* pair of neutral As and Nb atoms in vacuum, lowest electronic state found, classical scattering by the repulsive part of the potential, by centre-of-mass energy: scalar-relativistic ωB97M-V (remark: not checked against measurements) transport cross section at 100 eV 4.51 Å², transport cross section at 300 eV 2.78 Å², transport cross section at 1000 eV 1.48 Å², transport cross section at 3000 eV 0.797 Å²